Calculated properties

Task: estimate the HSE06 result for nitrogen substituting for oxygen near the interface of amorphous SiO2 on amorphous InGaZnO4 (a-InGaZnO4 side of interface 1, d = 3.0 Å) (remark: one site in one model; one charge is only metastable; the glass itself may hold the carrier; includes a wider rearrangement of the stack; an unsure charge correction; its depth differs with its charge; this method missed its lab check).
Answer: (+6/+5) charge transition level above the VBM of amorphous InGaZnO4 -0.82 eV and (+4/+3) charge transition level above the VBM of amorphous InGaZnO4 2.63 eV

Q: What does r²SCAN give for interstitial O near the interface of amorphous HfO2 on amorphous InGaZnO4 (3.2 Å into the amorphous HfO2 from interface 2, bonded to 1 Hf + 1 O at charge +2, bonded to 1 Ga + 2 In + 1 Zn at charge -2) (remark: one site in one model; the glass itself may hold the carrier; the defect moves or rebonds away from this site; not converged with the cell's size; its depth differs with its charge; the same calculation in HSE06 missed its lab check)?
A: The (0/-2) charge transition level above the VBM of amorphous InGaZnO4 is 0.83 eV.

Task: estimate the HISS result for interstitial O near the interface of amorphous Al2O3 on amorphous InGaZnO4 (1.5 Å into the amorphous InGaZnO4 from interface 2, bonded to 1 Al + 1 O at charge 0, bonded to 1 Al + 2 In at charge -2) (remark: one site in one model; a metastable level in HSE06; not converged with the cell's size; the same calculation in HSE06 missed its lab check).
Answer: (0/-1) charge transition level above the VBM of amorphous InGaZnO4 2.19 eV